DFT results

Formula	Space group	System	Method	Remark	Result	measured
RbLaTiO4	I4mm	P_O center (5-fold site), substituted fraction x = 1/20	DFT (PBEsol)	-	energy of substitution 6.23 eV	-
W2Si3Ge(010) surface	Amm2	9.1 Å thin film	DFT-LDA	doubtful	density of states within about 0.2 eV of the Fermi energy 0.493 states/eV per atom	-
hexagonal diamond Si	P63/mmc	-	HSE06@PBE	-	theoretical bandgap energy 0.97 eV	optical gap 1.2 eV (4H, single crystal)
LaIrGe3(100) surface	I4mm	8.9 Å thin film	DFT (PBE)	-	surface energy γ 0.95 J/m²	-
corundum-type Tl2O3	-	-	DFT (PBEsol)	-	theoretical largest energy gap near the Fermi level 0.250 eV; theoretical E_LUMO − E_HOMO 0.000 eV	Tl2O3 (Ia-3): optical gap 1.6 eV
SnSi2	I-4m2	As substituting for Si (next to 4 Si), 5% As	BLYP	doubtful	total spin magnetic moment of the cell 0.001 μ_B; largest local magnetic moment (spin contribution) 0.000 μ_B	-
HfZrTaSe6	P312	-	PBE+D3(BJ)	-	unit-cell edge length a 6.266 Å; c 6.070 Å; crystallographic density D_x 7.438 g cm⁻³; mean nearest-neighbor separation 2.621 Å; average interlayer distance d 6.070 Å	-
Rh2GeSi(100) surface	Pmn21	9.6 Å thin film	DFT (PBE)	-	density of states within about 0.2 eV of the Fermi energy 0.492 states/eV per atom	-